DFT results

Zn0.5Mg0.5GeP2 (I-42d), random solid solution | HSE | energy gap to the conduction band edge at the zone-boundary point k = (0.5, 0.5, 0) 2.20 eV
MgO (Fm-3m), B on the Mg site complexed with Li on the Mg site (BMg–LiMg) | HSE (remark: at or just beyond a band edge in HSE06) | (−/2−) defect level above the top of the valence band 6.56 eV | (−/2−) defect level below the bottom of the conduction band -0.02 eV
Mn0.75Ga0.25Pd2 (Pnma), random solid solution | r²SCAN | average magnitude of the local Mn spin moment (atomic spheres) 4.13 μ_B
ordered Hf0.5Zr0.5O2 (Pc), Al on the Zr site complexed with Si on the Hf site (AlZr–SiHf), ordered arrangement of the alloy atoms | HSE | pair binding energy (> 0 is attractive) for E_F at midgap 0.49 eV | pair binding energy (> 0 is attractive) for neutral pair from neutral constituents 0.59 eV